DFT results

At the ωB97M-V//ωB97X-D3(BJ) level, gaseous W(CO)5(OH2) (name: aquapentacarbonyltungsten) shows a W 5d share of the orbital emptied by vertical ionization of 62 %, a O 2p share of the orbital emptied by vertical ionization of 22 %, a C 2p share of the orbital emptied by vertical ionization of 13 % and a root-mean-square radius of the orbital emptied by vertical ionization of 1.9 Å.

According to ωB97M-V//ωB97X-D3(BJ), gaseous WH6 (name: tungsten hexahydride) has a W 5d share of the orbital emptied by vertical ionization of 66 %, a H 1s share of the orbital emptied by vertical ionization of 33 % and a root-mean-square radius of the orbital emptied by vertical ionization of 1.4 Å.

According to ωB97M-V//ωB97X-D3(BJ), gaseous WCl3 (name: tungsten trichloride) has a W 5d share of the orbital emptied by vertical ionization of 73 %, a Cl 3p share of the orbital emptied by vertical ionization of 24 % and a root-mean-square radius of the orbital emptied by vertical ionization of 1.6 Å.

At the ωB97M-V//ωB97X-D3(BJ) level, gaseous WO(NH2) (name: amidooxotungsten) shows a W 5d share of the orbital emptied by vertical ionization of 46 %, a W 6s share of the orbital emptied by vertical ionization of 33 %, a O 2p share of the orbital emptied by vertical ionization of 11 %, a share of the orbital emptied by vertical ionization that lies outside the free atoms' occupied shells of 6 % and a root-mean-square radius of the orbital emptied by vertical ionization of 1.5 Å.

According to ωB97M-V//ωB97X-D3(BJ), gaseous WF5 (name: tungsten pentafluoride) has a W 5d share of the orbital emptied by vertical ionization of 65 %, a F 2p share of the orbital emptied by vertical ionization of 29 %, a share of the orbital emptied by vertical ionization that lies outside the free atoms' occupied shells of 6 % and a root-mean-square radius of the orbital emptied by vertical ionization of 1.3 Å.

At the ωB97M-V//ωB97X-D3(BJ) level, gaseous WCl5(OH2) (name: aquapentachlorotungsten) shows a W 5d share of the orbital emptied by vertical ionization of 61 %, a Cl 3p share of the orbital emptied by vertical ionization of 35 % and a root-mean-square radius of the orbital emptied by vertical ionization of 1.8 Å.

According to ωB97M-V//ωB97X-D3(BJ), gaseous WCp(NO) (name: (cyclopentadienyl)(nitrosyl)tungsten) (remark: a ground state's spin is unsure; spin-contaminated) has a W 5d share of the orbital emptied by vertical ionization of 37 %, a O 2p share of the orbital emptied by vertical ionization of 24 %, a C 2p share of the orbital emptied by vertical ionization of 19 %, a N 2p share of the orbital emptied by vertical ionization of 15 %, a share of the orbital emptied by vertical ionization that lies outside the free atoms' occupied shells of 6 % and a root-mean-square radius of the orbital emptied by vertical ionization of 2.0 Å.

According to ωB97M-V//ωB97X-D3(BJ), gaseous WO(NH2)2 (name: diamidooxotungsten) has a W 5d share of the orbital emptied by vertical ionization of 65 %, a W 6s share of the orbital emptied by vertical ionization of 32 % and a root-mean-square radius of the orbital emptied by vertical ionization of 1.5 Å.

According to ωB97M-V//ωB97X-D3(BJ), gaseous WH3 (name: tungsten trihydride) has a W 5d share of the orbital emptied by vertical ionization of 99 % and a root-mean-square radius of the orbital emptied by vertical ionization of 1.2 Å.

According to ωB97M-V//ωB97X-D3(BJ), gaseous W(CO)2(NH3) (name: amminedicarbonyltungsten) has a W 5d share of the orbital emptied by vertical ionization of 64 %, a O 2p share of the orbital emptied by vertical ionization of 20 %, a C 2p share of the orbital emptied by vertical ionization of 13 % and a root-mean-square radius of the orbital emptied by vertical ionization of 1.7 Å.

According to ωB97M-V//ωB97X-D3(BJ), gaseous WH2 (name: tungsten dihydride) has a W 5d share of the orbital emptied by vertical ionization of 99 % and a root-mean-square radius of the orbital emptied by vertical ionization of 1.2 Å.

According to ωB97M-V//ωB97X-D3(BJ), gaseous WCl5(NHMe2) (name: pentachloro(dimethylamine)tungsten) has a W 5d share of the orbital emptied by vertical ionization of 64 %, a Cl 3p share of the orbital emptied by vertical ionization of 33 % and a root-mean-square radius of the orbital emptied by vertical ionization of 1.7 Å.

At the ωB97M-V//ωB97X-D3(BJ) level, gaseous WCl4Br (name: bromotetrachlorotungsten) shows a W 5d share of the orbital emptied by vertical ionization of 62 %, a Cl 3p share of the orbital emptied by vertical ionization of 26 %, a Br 4p share of the orbital emptied by vertical ionization of 9 % and a root-mean-square radius of the orbital emptied by vertical ionization of 1.8 Å.